Simulation summary

When monoclinic Ga5InAl2As8 (space group Cm) is calculated with HSE03, the calculated band gap is 1.34 eV.
We ran r²SCAN+D3(BJ) on HgZnSeS (space group P3m1) and found that its volume is 23.8 Å^3/atom.
When a neutral Ge-site vacancy (VGe) (4-fold site) in trigonal SnSi4C3Ge2 (space group P3m1) (30-atom supercell, referenced to the pure elements) is calculated with WC (remark: doubtful: it includes the strain energy of another functional's geometry), the formation enthalpy is 0.05 eV.
When orthorhombic Mo2WTaS8 (space group Pmm2) is calculated with LDA, the D(E) averaged from about 0.4 eV below to about 0.4 eV above EF is 0.280 states/eV per atom.
We ran RPBE on tetragonal ordered Cd0.8Hg0.2Te (space group I-4) and found that its orientationally averaged effective hole mass (harmonic average) is 0.134 m_0.
We ran PBEsol on trigonal In3PAsSb(11-20) surface (space group P3m1) (d_slab = 8.7 Å) and found that its surface formation energy is 0.48 J m-2.
We ran rSCAN on monoclinic In4Au(100) surface (space group C2/m) (d_slab = 12.1 Å) and found that its workfunction is 4.21 eV.
When an isolated sheet of monoclinic ordered Hf0.8Zr0.2Se2 (space group C2/m) (1-layer slab) is calculated with r²SCAN+D3(BJ), the orientationally averaged effective hole mass (harmonic average) is 0.197 m_0.